Computed values

orthorhombic ZnGeN2 (Pna21) (+4.5% biaxial strain in the (001) plane, other dimensions held) was studied in DFT-PBEsol, where its hole effective mass (harmonic mean over directions) equals 0.333 m₀, its elastic strain energy equals 55.48 meV atom⁻¹ and its average in-plane stress (tensile positive) equals 16.14 GPa.
Within DFT-PBE, magnesium tin zinc selenide (Mg6SnZnSe8) (No. 12) (remark: doubtful: the gap is so narrow that the bands may be inverted) is found to have a hole effective mass (harmonic mean over directions) of 0.578 m₀.
Within optB88-vdW, CuBiSO (No. 129) is found to have a hole effective mass (harmonic mean over directions) of 0.788 m₀.
ordered Hg0.125Zn0.875Te (No. 6) was studied in DFT-PBEsol, where its hole effective mass (harmonic mean over directions) equals 0.168 m₀.
β-Si3N4 (P = 6 GPa) was studied in DFT-PBE, where its hole effective mass (harmonic mean over directions) equals 1.031 m₀.
CdZnSSe (P3m1) (+0.75% biaxial strain in the (0001) plane) was studied in DFT-PBEsol, where its hole effective mass (harmonic mean over directions) equals 0.294 m₀, its elastic strain energy equals 0.685 meV atom⁻¹ and its average in-plane stress (tensile positive) equals 0.771 GPa.
Within DFT-PBEsol, hafnium zirconium titanium oxide (Hf2ZrTiO8) (No. 25) (P = 4.5 GPa) is found to have a hole effective mass (harmonic mean over directions) of 1.592 m₀.
Pb3GeTe4 (No. 8) (P = 3 GPa) was studied in GLLB-SC, where its hole effective mass (harmonic mean over directions) equals 0.122 m₀.
Within rev-vdW-DF2, Li2CdSnS4 (Pmn21) (+3.6% biaxial strain in the (001) plane) is found to have a hole effective mass (harmonic mean over directions) of 0.571 m₀.
Within DFT-PBEsol, Sc2InGaO6 (R3) (+2% biaxial strain in the (11-20) plane, other dimensions held) (remark: doubtful) is found to have a hole effective mass (harmonic mean over directions) of 1.862 m₀ and an elastic strain energy of 10.86 meV atom⁻¹.
Within AM05, Al2GaB3N6 (No. 156) (+4.5% [11-20]/[1-100] shear strain) is found to have a hole effective mass (harmonic mean over directions) of 0.718 m₀.
Within DFT-PBEsol, In4GeO8 (C2/m) (remark: doubtful) is found to have a hole effective mass (harmonic mean over directions) of 4.941 m₀.